DFT results

With GW (G0W0 from PBE), we obtain for wurtzite GaN a calculated smallest direct gap of 2.845 eV. Experiment gives it a band gap of 3.44 eV (wurtzite, 300 K).
Calculations on orthorhombic SbInS2Te [Imm2, No. 44] (lattice fixed to that of SbGaS2Te) with HSE06 yield a calculated band gap of 0.44 eV.
Calculations on AlTaO4 [P-4m2] with HSE06 yield a calculated band gap of 4.53 eV.
Calculations on tetragonal Fe2PtPd [P4/mmm, No. 123] (ferromagnetic) with RPBE yield a net magnetic moment of 1.68 μB/atom.
Calculations on Li2InPb [Fm-3m] (+3% biaxial strain in the (001) plane) with r2SCAN yield an energy relative to the unstrained cell of 4.397 meV/atom and a mean in-plane stress, positive in tension of 1.054 GPa.
Calculations on cubic perovskite CsPbCl3 ((001)-plane biaxial strain: +0.8%) with WC yield a calculated band gap of 2.00 eV.
Calculations on monoclinic In2GaAl3N6 [Cm, No. 8] with MACE-MPA-0 (machine-learned potential) yield a volume of 12.4 Å³/atom.
Calculations on tetragonal La3Ta2N3O4 [I-4m2, No. 119] with r2SCAN yield a density of states within about 0.4 eV of the Fermi level of 0.257 states/eV per atom.